optB88-vdW//rev-vdW-DF2 gives the reaction SiH* → H* + Si* on Mo(110) precovered with 10.7 F per nm² (1.12 nm² cell) (remark: not checked against measurements; the layer rearranges into a higher form than its reference, and a lower one may exist; the layer has a lower arrangement that the search missed) a reaction energy E_rxn, non-interacting separate adsorbates of -0.13 eV.

rev-vdW-DF2//r2SCAN+rVV10 gives the reaction Ru(chd)(CO)3 → Ru(chd)(CO)3* (between the inhibitors; Ru(chd)(CO)3 = tricarbonyl(1,3-cyclohexadiene)ruthenium) at a full inhibitor layer of pyridine (bound by pyridine → pyridine*; 2.5 per nm²) on clean ruthenium (0001) surface (supercell area of 1.57 nm²) (remark: not checked against measurements; the inhibitors move aside, over an unknown barrier) a reaction energy before product desorption, relative to the separated reactants of -1.98 eV.